Compound & Symmetry & Case & Theory & Remark & Result \\
\hline
CaSb2RuO6 & R3 & -3% uniaxial strain along [0001] & HSE & doubtful & strain-induced change in total energy 3.189 meV per atom; uniaxial normal stress (compression negative) -2.052 GPa \\
CoNiV2Sb4 & P-3m1 & +1.5% biaxial strain in the (0001) plane, other dimensions held & PET-OMAD-S (machine-learned potential) & - & strain-induced change in total energy 6.166 meV per atom; half-trace of the in-plane stress tensor (compression negative) 3.602 GPa \\